First-principles data

LDA run on In3GaP2Sb2 (C2) (remark: doubtful: the result may owe much to the strain of another method's geometry) finished: calculated band gap = 0.00 eV
HSE06 run on Na₂HgSe₂ (I4/mmm, no. 139) finished: calculated band gap = 1.96 eV
r2SCAN run on Nb₂VMn₃ (P4/mmm, no. 123), +3% biaxial strain in the (110) plane finished: calculated band gap = 0.00 eV
HSE06 run on MgWN₂ (P6₃mc, no. 186) finished: calculated band gap = 0.71 eV
r2SCAN run on Li₂BaS₂ (I4/mmm, no. 139) finished: calculated band gap = 2.38 eV
HSE03 run on Sn₂PbGeSe₈ (P2/m, no. 10), +3% shear strain between [100] and [010] finished: calculated band gap = 0.00 eV
r2SCAN run on ordered Hf₀.₅Ti₀.₅Te₂ (Imm2, no. 44) (remark: doubtful: the cell's symmetry or starting geometry may have kept it from a lower structure) finished: calculated band gap = 0.00 eV
r2SCAN run on RbNaMgO₂ (C2/c, no. 15), at 20 GPa finished: calculated band gap = 4.81 eV
HSE06 run on Ba2MgB2O6 (R-3m) finished: calculated band gap = 6.61 eV
PBEsol run on Sc₄PdNi₂Cu (R3̄m, no. 166), +1.5% shear strain between [0001] and [1-100] finished: calculated band gap = 0.00 eV
HSE06 run on TlNbOBr₄ (C2, no. 5), +1.8% shear strain between [010] and [100] finished: calculated band gap = 1.78 eV
evGW0@PBEsol run on Li₂SiS₃ (Cmc2₁, no. 36), at 8 GPa finished: calculated band gap = 4.82 eV